Computed values

Formula & Space group & Functional & E$_f$ [eV per atom] \\
\hline
In$_2$AlGa$_5$P$_6$Sb$_2$ & #6 & PET-OMAD-S (machine-learned potential) & -0.23 \\
Mn$_4$Rh$_3$AuSb$_4$ & #215 & SevenNet-l3i5 (machine-learned potential) & -0.23 \\